DFT results

compound; symmetry; system; theory; remark; net spin magnetization integrated over the cell [μ_B]; largest single-site spin moment (m_max) [μ_B]
CaFeGaO4; Cmcm; neutral Li interstitial, 28-atom cell; r2SCAN meta-GGA; doubtful; 0.403; 3.812
zinc-blende lithium bromide; -; point defect Va_Li^0, 54-atom supercell; r2SCAN+D3(BJ); -; 1; 0.149